Computed values

Compound, Symmetry, Theory, avg. NN distance at the Ni site (2 neighbors) [angstrom]
NiTa2P3F3, Cm, PBE+D3(BJ), 2.227